Relaxed structures from a DFT study of an ordered monolayer of the thiol C7H8S (R-SH → RS* + ½ H2, R = benzyl) on bare Al(111)

They can include metastable forms, forms that only their symmetry keeps from distorting, and reference structures, such as a clean host or a free molecule. Many lattices were held, and may come from another functional. Learned potentials proposed many of the starting structures, and made any amorphous part.

A slab (24 Al, 14 C, 14 H and 2 S atoms), relaxed in rev-vdW-DF2 with the first 12 atoms held:
54
Lattice="-8.4608 0 0 0 -4.8848 0 0 0 30" pbc="T T F"
Al -5.641 -3.257 1
Al -2.82 -3.257 1
Al 0 -3.257 1
Al -7.051 -0.814 1
Al -4.23 -0.814 1
Al -1.41 -0.814 1
Al -7.051 -4.071 3.303
Al -4.23 -4.071 3.303
Al -1.41 -4.071 3.303
Al -5.641 -1.628 3.303
Al -2.82 -1.628 3.303
Al 0 -1.628 3.303
Al -2.852 -4.85 5.618
Al -1.414 -2.451 5.622
Al -7.082 -2.411 5.625
Al -5.643 -0.012 5.624
Al -8.427 -4.844 5.764
Al -4.192 -2.401 5.768
Al -5.69 -3.266 7.869
Al -1.476 -0.813 7.869
Al -2.88 -3.276 8.202
Al -0.07 -3.236 8.188
Al -7.119 -0.844 8.186
Al -4.303 -0.809 8.221
S -7.6 -4.311 10.156
S -3.379 -1.932 10.203
H -4.82 -3.746 10.931
H -1.011 -0.795 10.935
H -5.644 -2.162 11.062
H -1.262 -3.936 11.197
C -0.531 -4.76 11.304
C -4.711 -2.705 11.277
H -3.031 -4.357 12.636
H -7.21 -3.218 12.731
C -4.337 -2.634 12.722
C -0.09 -0.03 12.733
H -1.352 -1.758 13.069
H -5.593 -0.921 13.142
C -7.648 -4.022 13.328
C -3.437 -3.561 13.269
C -0.645 -1.051 13.517
C -4.882 -1.646 13.553
C -3.083 -3.499 14.615
C -7.309 -4.142 14.675
C -4.538 -1.59 14.904
C -0.317 -1.164 14.869
H -2.381 -4.232 15.021
H -6.598 -3.437 15.113
C -3.635 -2.512 15.437
H -0.758 -1.968 15.461
H -4.973 -0.815 15.538
C -7.879 -0.269 15.452
H -3.363 -2.464 16.495
H -7.614 -0.366 16.508

A slab (24 Al, 14 C, 14 H and 2 S atoms), relaxed in rev-vdW-DF2 with the first 12 atoms held:
54
Lattice="-8.4608 0 0 0 -4.8848 0 0 0 30" pbc="T T F"
Al -5.641 -3.257 1
Al -2.82 -3.257 1
Al 0 -3.257 1
Al -7.051 -0.814 1
Al -4.23 -0.814 1
Al -1.41 -0.814 1
Al -7.051 -4.071 3.303
Al -4.23 -4.071 3.303
Al -1.41 -4.071 3.303
Al -5.641 -1.628 3.303
Al -2.82 -1.628 3.303
Al 0 -1.628 3.303
Al -7.04 -2.386 5.604
Al -1.419 -2.391 5.613
Al -5.62 -4.877 5.675
Al -2.833 -4.88 5.673
Al -4.236 -2.374 5.687
Al -8.454 -0.014 5.736
Al -8.45 -3.156 7.828
Al -5.638 -3.211 7.959
Al -2.788 -3.173 7.978
Al -7.016 -0.752 8.196
Al -1.39 -0.697 8.213
Al -4.181 -0.767 8.37
S -8.394 -0.889 10.164
S -4.668 -0.719 10.609
H -0.4 -3.475 10.814
H -7.125 -3.881 10.92
H -3.741 -2.955 10.948
C -8.144 -4.228 11.172
H -2.535 -1.66 11.275
C -3.578 -1.98 11.437
C -8.302 -4.456 12.646
H -5.283 -3.709 12.693
H -6.939 -1.254 12.76
H -1.218 -2.806 12.867
C -3.9 -2.058 12.9
C -7.597 -0.58 13.319
C -0.675 -3.603 13.381
C -4.808 -3.009 13.387
H -2.576 -0.435 13.433
C -3.282 -1.184 13.804
C -7.732 -0.728 14.699
C -0.802 -3.744 14.764
C -5.076 -3.096 14.754
H -5.772 -3.856 15.117
H -7.183 -1.522 15.206
C -3.552 -1.267 15.169
H -1.458 -3.064 15.312
C -0.102 -4.753 15.424
C -4.447 -2.227 15.648
H -3.059 -0.575 15.858
H -0.204 -4.875 16.506
H -4.656 -2.297 16.72

A slab (24 Al, 14 C, 14 H and 2 S atoms), relaxed in rev-vdW-DF2 with the first 12 atoms held:
54
Lattice="-1.4101 7.3272 0 -5.6405 0 0 0 0 30" pbc="T T F"
Al -5.641 1.628 1
Al -2.82 1.628 1
Al -4.23 4.071 1
Al -1.41 4.071 1
Al -5.641 6.513 1
Al -2.82 6.513 1
Al -4.23 0.814 3.303
Al -1.41 0.814 3.303
Al -5.641 3.257 3.303
Al -2.82 3.257 3.303
Al -4.23 5.699 3.303
Al -1.41 5.699 3.303
Al -0.017 0.004 5.635
Al -1.367 2.412 5.639
Al -5.623 4.843 5.591
Al -4.199 7.293 5.612
Al -4.228 2.429 5.658
Al -2.852 4.874 5.781
Al -5.637 6.489 7.842
Al -1.249 3.986 7.934
Al -2.75 1.553 7.98
Al -2.767 6.468 8.239
Al -4.145 4.014 8.259
Al -5.571 1.578 8.473
S -3.221 5.146 10.209
S -5.5 1.261 10.734
H -5.462 5.976 10.685
H -1.963 2.494 10.947
H -4.189 7.172 11.035
C -4.476 6.112 11.165
H -6.184 3.522 11.315
C -0.996 2.528 11.475
C -4.544 5.767 12.631
H -3.181 1.462 12.715
H -2.567 4.907 12.799
H -6.548 6.568 12.798
C -1.175 2.238 12.937
C -3.473 5.203 13.332
C -5.71 6.111 13.334
C -2.364 1.674 13.413
H -4.862 2.976 13.486
C -5.788 2.522 13.846
C -3.556 4.999 14.712
C -5.787 5.921 14.713
C -2.523 1.404 14.773
H -3.455 0.966 15.127
C -5.945 2.248 15.203
H -2.719 4.529 15.235
H -6.694 6.22 15.243
C -4.707 5.369 15.407
C -1.493 1.684 15.672
H -5.137 2.488 15.898
H -4.77 5.216 16.488
H -1.619 1.466 16.736

A slab (28 Al, 14 C, 14 H and 2 S atoms), relaxed in rev-vdW-DF2 with the first 14 atoms held:
58
Lattice="-9.8709 -2.4424 0 0 -4.8848 0 0 0 30" pbc="T T F"
Al -7.051 -5.699 1
Al -4.23 -5.699 1
Al -8.461 -3.257 1
Al -5.641 -3.257 1
Al -2.82 -3.257 1
Al 0 -3.257 1
Al -1.41 -0.814 1
Al -8.461 -6.513 3.303
Al -7.051 -4.071 3.303
Al -4.23 -4.071 3.303
Al -1.41 -4.071 3.303
Al -5.641 -1.628 3.303
Al -2.82 -1.628 3.303
Al 0 -1.628 3.303
Al -8.485 -4.902 5.6
Al -2.828 -4.908 5.641
Al -0.047 -4.879 5.623
Al -7.068 -2.421 5.587
Al -4.222 -2.427 5.597
Al -5.661 -4.924 5.674
Al -1.375 -2.425 5.814
Al -5.656 -3.25 7.809
Al -8.455 -3.231 7.881
Al -2.899 -3.325 7.974
Al -7.113 -5.668 8.104
Al -4.26 -5.71 8.215
Al -0.037 -3.336 8.197
Al -1.477 -0.855 8.264
S -5.821 -5.981 10.102
S -0.46 -1.996 10.188
H -2.121 -3.671 10.772
H -5.522 -3.702 10.966
C -6.074 -4.581 11.328
H -7.156 -4.365 11.284
C -1.76 -2.77 11.303
H -2.587 -2.045 11.371
H -9.84 -7.179 11.925
C -1.183 -3.094 12.646
C -5.635 -5 12.694
C -0.266 -4.146 12.799
H -4.006 -3.586 12.788
H -7.173 -6.5 12.905
C -4.536 -4.387 13.309
C -6.321 -6.011 13.385
H -2.28 -1.536 13.667
C -1.562 -2.354 13.773
C -9.619 -6.897 14.055
H -8.926 -2.851 14.164
C -4.138 -4.766 14.594
C -5.924 -1.508 14.664
C -1.038 -2.66 15.031
H -3.282 -4.27 15.058
C -0.128 -3.71 15.176
H -6.463 -2.303 15.186
C -4.83 -5.77 15.274
H -1.342 -2.07 15.899
H -9.589 -6.394 16.159
H -4.516 -1.188 16.275

A slab (28 Al, 14 C, 14 H and 2 S atoms), relaxed in rev-vdW-DF2 with the first 14 atoms held:
58
Lattice="-9.8709 -2.4424 0 0 -4.8848 0 0 0 30" pbc="T T F"
Al -7.051 -5.699 1
Al -4.23 -5.699 1
Al -8.461 -3.257 1
Al -5.641 -3.257 1
Al -2.82 -3.257 1
Al 0 -3.257 1
Al -1.41 -0.814 1
Al -8.461 -6.513 3.303
Al -7.051 -4.071 3.303
Al -4.23 -4.071 3.303
Al -1.41 -4.071 3.303
Al -5.641 -1.628 3.303
Al -2.82 -1.628 3.303
Al 0 -1.628 3.303
Al -8.454 -4.874 5.601
Al -5.672 -4.885 5.618
Al -2.813 -4.88 5.616
Al -1.441 -2.418 5.601
Al -4.274 -2.447 5.659
Al -0.002 -0.048 5.652
Al -7.052 -2.439 5.771
Al -0.011 -3.294 7.801
Al -4.197 -5.639 7.926
Al -2.818 -3.234 7.982
Al -8.504 -3.342 8.135
Al -5.647 -3.302 8.12
Al -1.449 -0.815 8.127
Al -7.115 -5.714 8.175
S -5.872 -1.928 10.073
S -0.127 -0.619 10.135
H -9.646 -5.374 10.87
H -6.55 -4.015 11.123
H -1.464 -2.392 11.097
C -0.407 -2.108 11.233
C -6.522 -2.984 11.514
H -3.961 -3.889 11.727
H -7.544 -2.65 11.736
C -4.284 -3.332 12.614
H -8.145 -5.343 12.701
C -5.593 -2.826 12.672
C -0.093 -1.75 12.65
H -1.851 -0.53 12.901
C -8.809 -4.685 13.269
C -0.938 -0.898 13.375
H -2.371 -3.472 13.599
C -3.398 -3.11 13.666
C -5.994 -2.122 13.816
H -7.02 -1.759 13.884
C -8.499 -4.333 14.584
C -0.63 -0.54 14.686
C -3.803 -2.395 14.797
C -5.108 -1.909 14.874
H -7.586 -4.712 15.05
H -1.297 -4.759 15.24
C -9.342 -3.477 15.294
H -3.095 -2.21 15.608
H -5.436 -1.351 15.755
H -9.097 -3.189 16.319

A slab (28 Al, 14 C, 14 H and 2 S atoms), relaxed in rev-vdW-DF2 with the first 14 atoms held:
58
Lattice="-5.6405 -4.8848 0 1.4101 -7.3272 0 0 0 30" pbc="T T F"
Al -4.23 -10.584 1
Al -2.82 -8.141 1
Al 0 -8.141 1
Al -4.23 -5.699 1
Al -1.41 -5.699 1
Al -2.82 -3.257 1
Al 0 -3.257 1
Al -4.23 -8.956 3.303
Al -1.41 -8.956 3.303
Al -2.82 -6.513 3.303
Al 0 -6.513 3.303
Al -4.23 -4.071 3.303
Al -1.41 -4.071 3.303
Al 0 -1.628 3.303
Al -2.826 -9.781 5.625
Al -4.265 -7.361 5.606
Al 1.366 -7.349 5.577
Al -2.82 -4.919 5.604
Al -0.049 -4.897 5.636
Al -1.387 -7.343 5.751
Al -1.395 -2.426 5.794
Al -4.275 -10.678 7.91
Al -4.313 -5.753 7.877
Al -2.889 -8.247 7.953
Al -2.91 -3.365 7.953
Al -1.512 -5.761 8.15
Al 0.001 -3.37 8.151
Al -0.12 -8.284 8.575
S -0.598 -6.562 10.244
S -0.86 -2.603 10.271
H -4.39 -6.388 10.604
H -2.639 -7.75 10.847
C -5.286 -6.497 11.245
C -1.953 -7.109 11.425
H -0.081 -0.606 11.361
H -2.466 -6.172 11.69
H -1.915 -9.788 11.914
H 0.464 -4.268 12.071
C -1.447 -7.81 12.644
C -4.939 -7.066 12.592
C -1.507 -9.207 12.747
C -4.902 -8.44 12.857
H -4.632 -5.091 13.413
C -4.586 -6.168 13.61
C -0.956 -7.072 13.731
H -0.928 -5.98 13.666
C -2.489 -2.525 13.909
H -2.532 -3.616 13.972
C -4.514 -8.902 14.117
H -4.471 -9.977 14.309
C -0.538 -7.715 14.896
C -4.192 -6.631 14.864
C -2.009 -1.781 14.987
C -4.158 -8.003 15.123
H -3.916 -5.917 15.645
H -0.166 -7.126 15.739
H -1.669 -2.287 15.894
H -3.84 -8.371 16.101

A slab (16 Al, 7 C, 7 H and 1 S atoms), relaxed in rev-vdW-DF2 with the first 8 atoms held:
31
Lattice="-5.6405 0 0 0 -4.8848 0 0 0 30" pbc="T T F"
Al -2.82 -3.257 1
Al 0 -3.257 1
Al -4.23 -0.814 1
Al -1.41 -0.814 1
Al -4.23 -4.071 3.303
Al -1.41 -4.071 3.303
Al -2.82 -1.628 3.303
Al 0 -1.628 3.303
Al -1.383 -2.459 5.638
Al -2.822 -0.012 5.641
Al -5.596 -4.883 5.653
Al -4.254 -2.423 5.795
Al -2.753 -3.308 7.946
Al -1.409 -0.827 7.907
Al -5.584 -3.312 8.173
Al -4.186 -0.834 8.219
S -5.188 -1.943 10.149
H -3.059 -2.954 10.823
C -3.957 -2.643 11.383
H -1.752 -1.052 11.531
H -4.442 -3.538 11.805
C -2.46 -0.865 12.345
C -3.642 -1.615 12.421
H -1.242 -4.207 13.235
C -2.171 -4.779 13.308
H -5.47 -1.932 13.535
C -4.537 -1.362 13.473
C -3.064 -4.538 14.354
C -4.251 -0.39 14.431
H -2.845 -3.77 15.099
H -4.96 -0.205 15.243

A slab (16 Al, 7 C, 7 H and 1 S atoms), relaxed in rev-vdW-DF2 with the first 8 atoms held:
31
Lattice="2.8203 4.8848 0 -2.8203 4.8848 0 0 0 30" pbc="T T F"
Al 0 1.628 1
Al -1.41 4.071 1
Al 1.41 4.071 1
Al 0 6.513 1
Al 0 3.257 3.303
Al -1.41 5.699 3.303
Al 1.41 5.699 3.303
Al 0 8.141 3.303
Al 1.383 2.418 5.657
Al -0.036 4.875 5.652
Al 2.809 4.877 5.653
Al -1.392 2.453 5.77
Al 1.434 4.087 7.946
Al -0.074 6.463 7.958
Al -0.02 1.594 8.272
Al -1.462 4.06 8.294
S -0.457 2.958 10.229
H 0.226 6.778 10.784
C 1.142 6.978 11.366
H 1.629 6.023 11.614
H 1.742 3.568 11.891
C 0.868 7.81 12.577
C -0.332 8.527 12.69
H -0.07 2.461 13.535
C -1.01 3.013 13.613
C 2.234 4.427 13.817
H 1.292 4.975 13.895
C -1.263 3.799 14.737
C -2.462 4.511 14.842
H -0.52 3.857 15.536
H -2.661 5.128 15.721

A slab (16 Al, 7 C, 7 H and 1 S atoms), relaxed in rev-vdW-DF2 with the first 8 atoms held:
31
Lattice="-5.6405 0 0 0 -4.8848 0 0 0 30" pbc="T T F"
Al -2.82 -3.257 1
Al 0 -3.257 1
Al -4.23 -0.814 1
Al -1.41 -0.814 1
Al -4.23 -4.071 3.303
Al -1.41 -4.071 3.303
Al -2.82 -1.628 3.303
Al 0 -1.628 3.303
Al -4.233 -2.366 5.647
Al -5.637 -4.856 5.661
Al -1.402 -2.367 5.652
Al -2.816 -0.001 5.725
Al -2.817 -3.192 7.832
Al -5.628 -3.185 7.991
Al -4.243 -0.715 8.188
Al -1.369 -0.744 8.156
S -2.757 -1.074 10.1
H -2.324 -3.653 10.768
C -2.446 -4.585 11.34
H -4.602 -2.923 11.319
H -1.48 -4.859 11.787
C -4.568 -3.55 12.215
C -3.519 -4.469 12.373
H -0.705 -2.677 13.073
C -5.544 -3.412 13.203
C -3.482 -0.375 13.533
H -2.672 -1.1 13.663
C -5.499 -4.203 14.353
C -4.466 -0.246 14.513
H -0.628 -4.097 15.122
H -4.427 -0.876 15.406
